- aminated m-HfO₂(001) (3.8 μ-NH₂ nm⁻², 3.8 μ-OH nm⁻²), F atom (bonded to 2 Hf of the surface) of reacted WF6 (split into F5H2NW (with NH2 from the slab, on Hf and O) and F (on Hf)), coverage = 0.95/nm2: r²SCAN ΔSCF on r²SCAN+rVV10 geometries (remark: not checked against measurements; the surface is metastable, as it has a lower form; other products may be lower) F 1s core-level shift (CLS) from the line of F bound to W in gas-phase WF₆ -4.12 eV, initial-state component of the F 1s binding energy shift with respect to F bound to W in gaseous WF₆ -2.90 eV, final-state contribution to the F 1s core-level shift relative to F bonded to W in gas-phase WF₆ -1.22 eV